Calculations on SiH$_{2}$Cl$_{2}$(ads) → SiHCl$_{2}$(ads) + H(ads) over Cp-precovered (1.9 per nm²) Ni/Si-terminated NiSi(111) (1.54 nm² surface supercell) with r2SCAN+rVV10//rev-vdW-DF2 (remark: the same calculation in rev-vdW-DF2 missed its lab check on clean surfaces' barriers; getting through the layer probably has a higher barrier; no saddle, as the path falls straight to the products; the top lies below the separated reactants or products) yield an energy of the proposed path's top above the separately adsorbed products of 1.45 eV and an energy of the proposed path's top relative to the gas-phase reactant of -0.57 eV.

Calculations on the reaction Ni* + 2 Cl* + CH3OH(g) → NiCl(OCH3)(g) + HCl(g) at the added Ni atom (originally bonded to 4 Cl) on NiCl$_{2}$(10$\bar{1}$4) slab with one more NiCl$_{2}$ unit (surface unit cell of 1.44 nm²) with rev-vdW-DF2//r2SCAN+rVV10 (remark: r2SCAN+rVV10 missed its lab check on which materials etch; its electronic state is in doubt) yield an overall reaction energy per atom removed of 1.47 eV.

Calculations on gaseous GaI3 with ωB97X-D3(BJ) yield a dipole moment of 0.01 D.

Calculations on a regular Si atom (as a self-trapping site) near the interface of SiO2 on the polar faces of 4H-SiC (model 3) (interface 1 between 4H-SiC (Si face, (0001)) and amorphous SiO$_{2}$, 2.6 Å into the SiO$_{2}$, 4 O nearest neighbours) with HSE06 (remark: one site in one model; one charge is only metastable; this method missed its lab check) yield a vertical level above valence band of 4H-SiC (charge -1 to 0) of 2.23 eV, a relaxation energy after the vertical transition (charge -1 to 0) of 2.62 eV and a mass-weighted displacement ΔQ between the charge states (0/-1) of 6.5 amu^½ Å.

With harmonic transition-state theory on RPBE//rev-vdW-DF2, we obtain for the reaction Si3H8* → SiH3SiHSiH3* + H* on Si-terminated IrSi(011) (axes b < a < c) precovered with 4.4 PF3 per nm² (1.57 nm² cell) (remark: an adsorbate has partly split) a log10 of the backward rate constant in s⁻¹ (300 °C, per site at unit coverages) of -0.5.

Calculations on a zero-bias junction of FE ZrO$_{2}$(001) (Pca2_1) with Ti-terminated TiN(111) on both sides (8 cation planes thick, rock-salt TiN strained to fit the film, abrupt single-domain model, polarization counted from cubic fluorite, with 1/2 O added for each outermost cation at its top interface) with PBEsol with a finer k-mesh on r2SCAN+rVV10 geometries (remark: not checked against measurements) yield an energy difference between the polarities (polarized up minus down) of -0.07 J/m².

With HSE06-D3(BJ) on r2SCAN+rVV10 geometries, we obtain for a single NO molecule on suspended graphene with a one-ring hexavacancy whose 6 edge carbons are substituted by oxygen (in its physisorption well on the way out) a net spin moment of 1 μB.

Calculations on randomly placed La atoms on Al sites in Al2La (Fd-3m) (5.9 per 100 lattice sites, or 9% of the Al sites) with GGA-PBEsol (remark: from only two cells) yield a typical distance from La to the nearest La of 3.39 Å, a typical distance from La to the nearest Al of 3.28 Å and a typical distance from Al to the nearest Al of 2.76 Å.

With DD-PBE0 on HSE06 geometries, we obtain for an osmium-on-zinc substitution (OsZn) in wurtzite ZnO (P6$_{3}$mc, #186) (charge +3, spin 1/2, about Cs symmetry, nucleus: O with 4 Zn at 1.93 to 1.99 Å, 3.94 Å from the atom with the most spin, mean of 2 alike) an isotropic ¹⁷O hyperfine coupling a of -3.04 MHz, an axial ¹⁷O hyperfine coupling b (A∥ = a + 2b) of -0.89 MHz, a quadrupole coupling eQVzz/h of ¹⁷O of -0.47 MHz and a net spin on the atom (in its Voronoi cell) of 0.004 electrons.

With HSE06, we obtain for oxygen vacancy (V_O) in the vicinity of the HfO$_{2}$/GaAs(110) interface (located 3.2 Å into the amorphous HfO$_{2}$ film from interface 1, the upper (110) GaAs surface, bonded to 4 Hf atoms) (remark: one site in one model; shallow levels aren't counted; a lower structure may be missing) a stable charge with the Fermi level at the VBM of GaAs of 2 e and a stable charge with the Fermi level at the CBM of GaAs of 0.00 e.

With HISS, we obtain for H interstitial defect in a low-density amorphous InGaZnO$_{4}$ network (4.75 g cm⁻³) (Fermi energy at E$_{C}$, chemical potential set by ½H$_{2}$) (remark: a learned potential made the glass; the activation energy is too high, to judge by measurements) a standard deviation over samples of the lowest formation energy plus long-range migration barrier (charge +1) of 0.16 eV.

Calculations on zirconium at the coincidence-lattice interface of rhodium (111) with the (0001) face of β-phase Si$_{3}$N$_{4}$ (Γ = 1/1.56 atoms/nm², 25:3 interface supercell, twisted by 30°, Si$_{3}$N$_{4}$ lattice strained 2% and 2%) with RPBE (remark: not checked against measurements; an idealized interface, with no sites tried inside the Si3N4) yield a segregation energy from a substitutional site in bulk Rh (negative if bound) (most stable site) of -0.97 eV.